Compound & System & Method & Remark & Result \\
\hline
the reaction CH3CH2I* → CH2CH2I* + H* on Ru(0001) precovered with 9.8 CO per nm² & 1.02 nm² cell & optB88-vdW//rev-vdW-DF2 & the same calculation in rev-vdW-DF2 missed its lab check on clean surfaces' barriers; only an estimate, as no saddle converged; further bonds break past the saddle & activation barrier from the adsorbed reactant 1.29 eV \\
the reaction Ir(acac)3* → Ir(CH3C(O)CC(CH3)O)(acac)2* + H* on Ir(211) precovered with 2.2 Si per nm² & 1.82 nm² cell, acac: acetylacetonate & rev-vdW-DF2 & this method missed its lab check on clean surfaces' barriers; the barrier may be far too high, as the path may not begin at the reactant's lowest pose & activation barrier from the adsorbed reactant 0.93 eV; energy of the transition state relative to the gas-phase reactant -1.99 eV \\